With r2SCAN+D3(BJ), we obtain for Sr6LiMgIn4 in C2/m, no. 12 a D(E) averaged from about 0.4 eV below to about 0.4 eV above E_F of 0.661 states/eV per atom.
With DFT-PBEsol, we obtain for a neutral Ti monovacancy (v_Ti) in TiVWSi6 in P2, no. 3 (supercell of 36 atoms) a D(E) averaged from about 0.4 eV below to about 0.4 eV above E_F of 0.345 states/eV per atom.
With BLYP, we obtain for VNi14Ge in P4/mmm a D(E) averaged from about 0.4 eV below to about 0.4 eV above E_F of 1.385 states/eV per atom, a spin polarization near E_F of -33.68 % and a largest on-site spin moment of 0.554 Bohr magnetons.
With HISS, we obtain for fluorite-type PtAl2 in Fm-3m, no. 225 a D(E) averaged from about 0.4 eV below to about 0.4 eV above E_F of 0.328 states/eV per atom.
With DFT-PBEsol, we obtain for BaScO3 in Pm-3m a D(E) averaged from about 0.4 eV below to about 0.4 eV above E_F of 0.991 states/eV per atom.
With DFT (LDA), we obtain for As substituting for S (3-fold site) in U2FeS5 in C2/c (1 in 20) a D(E) averaged from about 0.4 eV below to about 0.4 eV above E_F of 1.519 states/eV per atom, a spin polarization near E_F of 51.31 %, a net μ_spin per cell of 14.99 Bohr magnetons and a largest on-site spin moment of 1.407 Bohr magnetons.
Calculations on a Sb-for-As substitution (Sb_As) in HfTiAsP in P-3m1, no. 164 (1 out of 8) with HISS yield a D(E) averaged from about 0.4 eV below to about 0.4 eV above E_F of 0.232 states/eV per atom.
With r2SCAN+D4, we obtain for a Cd-for-In substitution (Cd_In) in InB3P2As2 in Amm2, no. 38 (16.7% Cd doping) a D(E) averaged from about 0.4 eV below to about 0.4 eV above E_F of 0.062 states/eV per atom.
Calculations on an Al-for-Ge substitution (Al_Ge) in ScGe in C2/c, no. 15 (1 out of 14) with DFT-r2SCAN yield a D(E) averaged from about 0.4 eV below to about 0.4 eV above E_F of 0.488 states/eV per atom.
Calculations on Cr2NbMoN4 in P3m1, no. 156 with DFT-HSE06 yield a D(E) averaged from about 0.4 eV below to about 0.4 eV above E_F of 0.368 states/eV per atom.
With vdW-DF-cx, we obtain for VMoS2Se2 in Cm, no. 8 a D(E) averaged from about 0.4 eV below to about 0.4 eV above E_F of 0.285 states/eV per atom, a spin polarization near E_F of -25.58 % and a largest on-site spin moment of 0.794 Bohr magnetons.
Calculations on a Zn-for-Pt substitution (Zn_Pt) in Pt2NiAl3 in P-4m2, no. 115 (1 out of 8) with r2SCAN+rVV10 yield a D(E) averaged from about 0.4 eV below to about 0.4 eV above E_F of 0.496 states/eV per atom.